Simulation summary

r2SCAN+D3(BJ) gives La2GaAl [R3m, rhombohedral] a ΔEf of -0.4 eV per atom.

LDA gives Sr2ZnO2Cl2 [C2/m] (remark: doubtful: it includes the strain energy of another functional's geometry) a ΔEf of -2.5 eV per atom.

HSE06 gives VTaCN [P31m, trigonal] (remark: doubtful: it includes the strain energy of another functional's geometry) a ΔEf of -0.7 eV per atom.

vdW-DF3-opt1 predicts that Mg2CdTe3 [Cmc21] has a ΔEf of -0.7 eV per atom.

r²SCAN gives W3RhAl4 [Cmmm, orthorhombic] a ΔEf of -0.2 eV per atom.

MACE-MPA-0 (machine-learned potential) gives Hf3TiCN3 [P4/mmm, tetragonal] a ΔEf of -1.6 eV per atom.

GGA-PBEsol gives Hf2TiRh [P4/mmm] a ΔEf of -0.4 eV per atom.

r2SCAN+SOC predicts that LaRh2SiAs [I4mm, tetragonal] has a ΔEf of -1.1 eV per atom.

r²SCAN predicts that TiNbAl4 [Amm2, orthorhombic] has a ΔEf of -0.4 eV per atom.

r²SCAN predicts that Nb2VMn3 [P4/mmm, tetragonal] has a ΔEf of 0.0 eV per atom.

r²SCAN gives Ga2In4N3As3 [Pmm2, orthorhombic] a ΔEf of -0.1 eV per atom.

HSE06 predicts that CaLa2Zn [P4mm, tetragonal] (remark: doubtful: it includes the strain energy of another functional's geometry) has a ΔEf of -0.1 eV per atom.

GGA-PBEsol gives Mg2B3 [C2/m, monoclinic] a ΔEf of 0.6 eV per atom.

GGA-PBEsol gives CsKRb2Te2 [P-3m1] a ΔEf of -1.0 eV per atom.

GGA-PBEsol gives BiAlO2S [P4mm, tetragonal] a ΔEf of -1.7 eV per atom.

GGA-PBEsol gives SrCaSeTe [R3m, rhombohedral] a ΔEf of -1.9 eV per atom.